DFT results

[r²SCAN+rVV10] Ni4Sb3Se5 (R3): bulk modulus = 102 GPa
[DFT (r2SCAN)] Sm2MnRhO6 (P21/c) (remark: 4f moments left out): magnetic moment = 0.0 μB per atom
[DD-RSH-CAM with spin-orbit coupling] trigonal BaGe4O9 (No. 150): theoretical band gap = 7.3 eV
[Boltzmann equation in r²SCAN] orthorhombic MgZn3O4 (No. 31), temperature: 300: mean lattice thermal conductivity at 300 K by the Boltzmann equation in r2SCAN = 27.96 W/(m K), lattice thermal conductivity in r2SCAN at 300 K in the worst direction = 26.5 W/(m K), ratio of the best direction's lattice thermal conductivity to the worst's at 300 K by the Boltzmann equation in r2SCAN = 1.15, mean width of the phonons, as a share of their frequency, at 300 K by the Boltzmann equation in r2SCAN = 1.02 %, share of the lattice thermal conductivity that is tunnelling between modes at 300 K by the Boltzmann equation in r2SCAN = 0.95 %
[r²SCAN+U] triclinic BaCr2(P2O7)2 (No. 2): largest atomic moment = 2.42 μB, magnetisation = 0.00 T, lead of parallel spins over the best other order = -1 meV per magnetic atom
[r²SCAN+rVV10] tetragonal BaAg6Ge2 (No. 123), (102) facet: work function = 3.8 eV
[derived from AMSET without the carriers' screening of phonons (r²SCAN's bands fitted to HSE06's, with spin-orbit coupling), and from the phonons' Boltzmann equation (r²SCAN)] Zn2SiS4 (I-4), temperature: 600, bands: hse06, carriers: holes, doping: 19: peak figure of merit with holes at 600 K for the lattice scaled from 300 K = 0.098
[r²SCAN+DMFT at 600 K with a U on the anions, paramagnetic, from the conductivity under 0.5 eV] monoclinic SmTi4N6 (No. 12), double counting: following, bands: r2scan, kelvin: 600, wavelength: 633: plasma energy of the conductivity under 0.5 eV by DMFT = 2.95 eV
[r²SCAN with the gap of HSE06, with independent particles] monoclinic Sr4BiO7 (No. 4): film's extinction coefficient k at 248 nm = 0.47, film's refractive index n at 248 nm = 2.12
[r²SCAN+rVV10] tetragonal K2AlF5 (No. 123), (100) facet: ionization energy = 6.1 eV
[Boltzmann equation in r²SCAN] Mg5CdO6 (P-3m1), temperature: 300: mean lattice thermal conductivity at 300 K by the Boltzmann equation in r2SCAN = 13.54 W/(m K), lattice thermal conductivity in its worst direction at 300 K by the Boltzmann equation in r2SCAN = 6.91 W/(m K), ratio of the best direction's lattice thermal conductivity to the worst's at 300 K by the Boltzmann equation in r2SCAN = 2.44, mean width of the phonons, as a share of their frequency, at 300 K by the Boltzmann equation in r2SCAN = 1.25 %, share of the lattice thermal conductivity that is tunnelling between modes at 300 K by the Boltzmann equation in r2SCAN = 5.16 %
[hybrid DFT (HSE06)] monoclinic Li4Ti5O12 (No. 15): magnetic moment = 0.0 μB per atom
[hybrid DFT (HSE06)] orthorhombic La3Ge2Cl (No. 71): theoretical band gap = 0.0 eV
[r²SCAN+rVV10] antifluorite Rb2O, (110) facet: surface energy = 0.4 J/m²
[hybrid DFT (HSE06)] tetragonal Cu2GaAlS4 (No. 82), temperature: 300: lattice thermal conductivity along c at 300 K by the Boltzmann equation in HSE06 = 7.09 W/(m K)
[DFT (r2SCAN)] monoclinic Hf2PtCu (No. 11): magnetic moment = 0.0 μB per atom